* amorphous oxide of Ga and Zn in the atomic ratio 1:2, Ga atom (bonded to 4 O; 2.45 Å from the defect) at an O vacancy holding two H (charge +2; as one H on metal and a hydroxyl; the missing O was bonded to 4 Zn; nearest metals Zn at 1.8 Å, Zn at 1.9 Å, Zn at 2.1 Å, Zn at 2.4 Å and Zn at 3.4 Å): r2SCAN meta-GGA (remark: not checked against measurements; a learned potential made the glass; without the cell's charged background, about 0.2 eV higher per unit of positive charge; with the core hole its sign may differ) initial-state Ga 1s binding energy relative to the average for gallium in the defect-free film -0.08 eV, initial-state Ga 1s core-level binding energy shift relative to the same atom in the defect-free structure 0.30 eV
* reaction Me-amd* → CH3NC(CH3)NCH2* + H* on Al/Cu-terminated η2-CuAl(001) (axes b < c < a), Me-amd: N,N'-dimethylacetamidinate: r2SCAN+rVV10//rev-vdW-DF2 (remark: the same calculation in rev-vdW-DF2 missed its lab check) activation energy from the adsorbed reactant 1.77 eV
* amorphous oxide of In and Zn in the atomic ratio 2:1, O atom (neighbours Zn at 1.98 Å (which has 4 O), In at 2.07 Å (6 O), In at 2.25 Å (6 O)), non-defective cell, melt-quench realization 7, spectrum broadened by 1 eV, photon energies calibrated using the experimental ZnO peak: LAK with a full core hole on r2SCAN geometries (remark: not checked against measurements; a learned potential made the glass) O K-edge XAS peak cross-section (1st of 3 peaks) 0.92 Mb, oxygen K-edge photoabsorption cross section at peak 2 of 3 0.78 Mb, photoabsorption cross-section σ at the 3rd of 3 O K-edge peaks 0.78 Mb
* amorphous oxide of In and Zn in the atomic ratio 5:1, O atom (bonded to 3 In and 1 Zn; 3.01 Å from the defect) at an O vacancy (charge +2; the missing O was bonded to 2 In and 1 Zn; nearest metals Zn at 2.3 Å, In at 2.5 Å, In at 2.9 Å, Zn at 3.2 Å and In at 3.2 Å): LAK on r2SCAN geometries (remark: such values missed their lab check; a learned potential made the glass) ¹⁷O QCC (C_Q) 1.44 MHz